DFT results

At the PET-MAD-S 1.6 (machine-learned potential) level, ordered Sc0.5In0.5N (P-1, #2) shows a bulk modulus of 193 GPa.